At the GGA-PBE level, 3C-BaO3Ru (uniaxially strained by +2% along [111]) (remark: doubtful) shows an electronic DOS in a window of about ±0.2 eV centered on the Fermi energy of 0.520 states/eV per atom and a largest local magnetic moment (spin contribution) of 1.154 Bohr magnetons.
According to GGA-PBE, Zr3GeO8 (Pmmm) (+3% uniaxial strain along [010]) has a calculated Eg (direct) of 1.162 eV.
According to PBE+D3(BJ), In2SSe (P-6m2, hexagonal) (uniaxially strained by -1.5% along [11-20]) (remark: doubtful: the differences between the cells may be largely numerical noise or rounding) has a direction-averaged hole mass mh (harmonic mean) of 0.199 mₑ.
According to r²SCAN, CoCu (R-3m, rhombohedral) (remark: doubtful: it includes the strain energy of another functional's geometry) has a total-energy difference E − E_P-6m2 of -6.60 meV/atom.